Computed values

PET-OMAD-S (machine-learned potential) predicts that BiAu3Se4 in C2/m has a formation energy of -0.08 eV/atom.